Task: estimate the DD-PBE0 on HSE06 geometries result for tungsten at the hafnium position complexed with zirconium at the hafnium position (W_Hf–Zr_Hf) in monoclinic HfO₂ (charge 0, spin 1, about C1 symmetry, nucleus: W with 7 O at 2.02 to 2.20 Å, part of the defect and with the most spin) (remark: transition-metal guests' couplings missed their lab check; much of the isotropic part may be the PAW potential's error; the PAW potential made test molecules' isotropic parts too large; the orbital term is left out, and may be large; the isotropic part lacks core polarization).
Answer: A_iso(¹⁸³W) -196 MHz

Q: What does HSE give for tungsten at the gallium position (W_Ga) in monoclinic Ga₂O₃ (charge 0, spin 3/2, on the Ga site with 6 O at a mean 2.00 Å, about Cs symmetry, nucleus: W with 6 O at 2.07 to 2.14 Å, part of the defect and with the most spin) (remark: transition-metal guests' couplings missed their lab check; much of the isotropic part may be the PAW potential's error; the PAW potential made test molecules' isotropic parts too large; the orbital term is left out, and may be large; the isotropic part lacks core polarization; in a test radical the isotropic part was over 25% off the all-electron value)?
A: The A_iso(¹⁸³W) is -157 MHz.

Task: estimate the PBEsol on HSE06 geometries result for W on Ga's site in InGaZnO4 (space group P2/m) (Ga and Zn ordered in rows, charge +1, spin 1, about Cs symmetry, nucleus: W with 5 O at 1.88 to 2.14 Å, part of the defect and with the most spin) (remark: transition-metal guests' couplings missed their lab check; much of the isotropic part may be the PAW potential's error; the PAW potential made test molecules' isotropic parts too large; the orbital term is left out, and may be large; the isotropic part lacks core polarization).
Answer: A_iso(¹⁸³W) -60.8 MHz

Q: What does DD-PBE0 on HSE06 geometries give for tungsten at the hafnium position (W_Hf) in HfZrO₄ (space group Pc, no. 7) (polar orthorhombic phase, Hf and Zr in alternate (001) planes, charge 0, spin 1, about C1 symmetry, nucleus: W with 7 O at 2.03 to 2.26 Å, part of the defect and with the most spin) (remark: transition-metal guests' couplings missed their lab check; much of the isotropic part may be the PAW potential's error; the PAW potential made test molecules' isotropic parts too large; the orbital term is left out, and may be large; the isotropic part lacks core polarization)?
A: The A_iso(¹⁸³W) is -196 MHz.

Q: What does PBEsol on HSE06 geometries give for tungsten at the zirconium position (W_Zr) in baddeleyite (ZrO₂) (charge +1, spin 1/2, about C1 symmetry, nucleus: W with 7 O at 1.91 to 2.24 Å, part of the defect and with the most spin) (remark: transition-metal guests' couplings missed their lab check; much of the isotropic part may be the PAW potential's error; the PAW potential made test molecules' isotropic parts too large; the orbital term is left out, and may be large; the isotropic part lacks core polarization)?
A: The A_iso(¹⁸³W) is -103 MHz.

Q: What does PBEsol on HSE06 geometries give for tungsten at the indium position complexed with a vacant indium site (W_In–Va_In) in bixbyite In₂O₃ (charge +1, spin 1/2, on the In site with 6 O at a mean 2.18 Å and the In site with 6 O at a mean 2.19 Å, about C1 symmetry, nucleus: W with 6 O at 1.78 to 2.15 Å, part of the defect, 5.44 Å from the atom with the most spin) (remark: transition-metal guests' couplings missed their lab check; this charge is never the stable one; the PAW potential made test molecules' isotropic parts too large; the isotropic part lacks core polarization)?
A: The A_iso(¹⁸³W) is -0.11 MHz.